alpha-vanadium(V) oxide by r2SCAN+rVV10 → m$_{e}$* 2.90 m0
LiAgP$_{2}$ (Cc) by DFT-r2SCAN → m$_{e}$* 0.44 m0